Simulation summary

SevenNet-l3i5 (machine-learned potential) run on ScTaO4 (Cmc21) (remark: without LO-TO splitting) finished: highest zone-center phonon frequency = 957 cm-1
GLLB-SC run on CdPbO2 (P4mm), pressure: 3 GPa finished: computed band gap = 2.5 eV
DFT-PBEsol run on WMo2N3 (P-3m1), -1% uniaxial strain along [1-100] finished: density of states within about 0.4 eV of the Fermi level = 0.452 states/eV per atom, energy relative to the unstrained cell = 1.702 meV/atom, uniaxial stress, positive in tension = -5.435 GPa
rigid-ion Morse (force field) run on Ba2ZrTiO6 (P4/mmm), +4.5% uniaxial strain parallel to [001] (remark: doubtful) finished: energy relative to the unstrained cell = 18.51 meV/atom, uniaxial stress, positive in tension = 8.909 GPa
PBE+U run on NiSe (R-3m) finished: net magnetic moment = 0.0 μB/atom
MACE-MPA-0 (machine-learned potential) run on MnFeCo2Ni4 (Pmm2), +3.6% axial strain along [001] at fixed cross-section finished: energy relative to the unstrained cell = 11.95 meV/atom, uniaxial stress, positive in tension = 9.081 GPa
DFT-PBE run on Cd2SSe (R3m), shear strain of +5.4% between the [11-20] and [0001] directions finished: hole mass (harmonic mean over directions) = 0.239 m_e, energy relative to the unstrained cell = 3.514 meV/atom, shear stress = 0.746 GPa
DFT (LDA) run on K2TeCl6 (Fm-3m), at the lattice parameters of Tl2TeCl6 finished: mean distance to the nearest neighbour = 2.710 Å, mean distance from the K site to its 12 nearest neighbours = 3.433 Å